DFT results

Q: What does r²SCAN+rVV10 give for a polar o-phase (Pca21) ZrO2 (110) film with 8 layers of metal ions and vacuum on both sides (polar axis along c, 1 O replaced by NH on each surface per 37 Å² cell) (remark: not checked against measurements)?
A: The interlayer separation Δz between cation planes 1 and 2 (plane 1 at the surface, two-face average) is 1.357 Å, the interlayer separation Δz between cation planes 2 and 3 (plane 1 at the surface, two-face average) is 2.192 Å, the interlayer separation Δz between cation planes 3 and 4 (plane 1 at the surface, two-face average) is 1.522 Å and the interlayer separation Δz between cation planes 4 and 5 (plane 1 at the surface, two-face average) is 2.111 Å.

Q: What does r²SCAN+rVV10 give for a substrate-free HfO2 film 6 cation layers thick, cut parallel to the (100) plane of the monoclinic P21/c crystal (under -1.5% biaxial strain, clean surfaces) (remark: not checked against measurements)?
A: The interlayer separation Δz between cation planes 1 and 2 (plane 1 at the surface, two-face average) is 2.228 Å, the interlayer separation Δz between cation planes 2 and 3 (plane 1 at the surface, two-face average) is 2.805 Å and the interlayer separation Δz between cation planes 3 and 4 (plane 1 at the surface, two-face average) is 2.267 Å.

Q: What does r²SCAN+rVV10 give for a free-standing Hf0.5Zr0.5O2 slab (parent phase: tetragonal P42/nmc, orientation: (100), cation layers: 8) (indexed with a = 3.6 Å, b = 3.6 Å, c = 5.2 Å, alternating Hf/Zr layers, coverage of 2 H2O per 37 Å² surface cell on each side) (remark: not checked against measurements)?
A: The interlayer separation Δz between cation planes 1 and 2 (plane 1 at the surface, two-face average) is 1.482 Å, the interlayer separation Δz between cation planes 2 and 3 (plane 1 at the surface, two-face average) is 2.008 Å, the interlayer separation Δz between cation planes 3 and 4 (plane 1 at the surface, two-face average) is 1.676 Å and the interlayer separation Δz between cation planes 4 and 5 (plane 1 at the surface, two-face average) is 1.892 Å.